Simulation summary

RbYbCoO3 (Cmcm); HSE; largest magnitude of the magnetisation integrated over one Co-centred atomic sphere 2.40 Bohr magnetons; largest magnitude of the magnetisation integrated over one Yb-centred atomic sphere 0.97 Bohr magnetons
Ni3Ta2Zn (P6_3/mmc, hexagonal); r²SCAN; interband contribution to ε2 at 3 eV 14; interband contribution to ε2 at 5 eV 8.0
NbPd2Zn3 (P4/mmm, tetragonal); r²SCAN; interband contribution to ε2 at 0.5 eV 46; interband contribution to ε2 at 0.75 eV 41; interband contribution to ε2 at 1 eV 47; interband contribution to ε2 at 1.25 eV 38; interband contribution to ε2 at 1.5 eV 27; interband contribution to ε2 at 2 eV 17
Ba2N4RbRe (Pmn2_1, orthorhombic); r²SCAN shifted to the HSE06 gap; long-wavelength index of refraction 2.25; ion-clamped dielectric constant 5.08; refractive index at a wavelength of 589 nm 2.36; long-wavelength birefringence 0.033; Δn at 589 nm 0.040; Abbe number 15
MnFeSi4 (P4/mmm); r²SCAN; Bader volume averaged over Mn sites 10.6 Å^3; Bader volume averaged over Fe sites 11.4 Å^3; Bader volume averaged over Si sites 13.3 Å^3
Al2NaO6P (C2/c, monoclinic); r²SCAN; hole effective mass mh* at 8° from [001] 6.4 m_e; hole effective mass at 8 degrees from the direction perpendicular to the bc plane 20 m_e
BiFeO4 (I41/a); r²SCAN+U; atomic volume 11.5 Å³/atom
CGaMnV (P-3m1, trigonal); r²SCAN (remark: metallic, and in good metals electrons carry most of the heat); K/G 1.52; longitudinal sound velocity 6.97 km s⁻¹; transverse sound velocity 4.13 km s⁻¹; average elastic wave velocity vm 4.58 km s⁻¹; Debye temperature 603 K; glass limit of κ_lat 1.7 W m-1 K-1
C8H10KNO6S (P-1); r²SCAN+rVV10; calculated direct gap Eg^dir 3.93 eV
alluaudite-type Fe2MnNaO12P3; r²SCAN+U; single-crystal elastic constant C11 137 GPa; single-crystal elastic constant C12 59.6 GPa; single-crystal elastic constant C13 71.1 GPa; single-crystal elastic constant C22 182 GPa; single-crystal elastic constant C23 84.3 GPa; single-crystal elastic constant C33 237 GPa
CuPS (Pnma, orthorhombic); r²SCAN; interband contribution to ε2 at 3 eV 12; interband contribution to ε2 at 5 eV 6.4
Tl2RhNp3O12 (P1); r²SCAN; atomic volume 17.7 Å³/atom
CuPrSe3Sr (Pnma, orthorhombic); r²SCAN+rVV10; Bader volume averaged over Sr sites 19.4 Å^3; Bader volume averaged over Pr sites 20.0 Å^3; Bader volume averaged over Cu sites 15.0 Å^3; Bader volume averaged over Se sites 33.1 Å^3
Cs3H6KTl2 (P-3m1, trigonal); r²SCAN+rVV10; principal component of the electric field gradient at the hydrogen site 0.38 ×10²¹ V/m²; H-site field-gradient asymmetry parameter 0.07; size of the H NMR quadrupolar coupling CQ 0.026 MHz; highest-frequency H NQR line 0.020 MHz
NbRh6Sn (P4/mmm, tetragonal); r²SCAN; colour parameter L* 84; redness (a*) -2; CIELAB b* (+ yellow, − blue) -1; metric chroma C*ab 2
Ba2O5Sc2 (Ima2, orthorhombic); r²SCAN; Ba 5p orbital occupancy per atom 5.9; occupied Ba 5p band center relative to the valence band maximum -10.50 eV; Sc 3d orbital occupancy per atom 1.3; occupied Sc 3d band center relative to the valence band maximum -2.09 eV; O 2p orbital occupancy per atom 5.2; occupied O 2p band center relative to the valence band maximum -1.60 eV
Hf4N6Y (Cmcm, orthorhombic); r²SCAN; R(450 nm) 22 %; R(550 nm) 16 %; R(633 nm) 11 %; R(650 nm) 10 %
Na2Ca2US6 (C2/m); r²SCAN+rVV10; mean Bader charge on sodium atoms 0.87 e; mean Bader charge on calcium atoms 1.51 e; mean Bader charge on uranium atoms 2.21 e; mean Bader charge on sulfur atoms -1.16 e
hexagonal antiperovskite Ba3LiN; r²SCAN+rVV10; bulk modulus of elasticity 13.0 GPa
In2Sc2Zn15 (R-3m, rhombohedral); r²SCAN; avg. Im ε_inter for λ from 800 to 2500 nm 46
C3H4N4Na2O7 (C2/c, monoclinic); HSE; calculated direct gap Eg^dir 2.82 eV; calculated band gap including spin-orbit coupling 2.81 eV
C13H19AlCl2N2 (C2/c, monoclinic); r²SCAN+rVV10; C 2p orbital occupancy per atom 2.9; occupied C 2p band center relative to the valence band maximum -4.54 eV; Cl 3p orbital occupancy per atom 5.5; occupied Cl 3p band center relative to the valence band maximum -2.55 eV
Ba2Sr (I4/mmm); r²SCAN; interband contribution to ε2 at 3 eV 2.6; interband contribution to ε2 at 5 eV 1.3
C6H8CoO4 (C2/c); r²SCAN+rVV10; local magnetic moment on Co 2.55 Bohr magnetons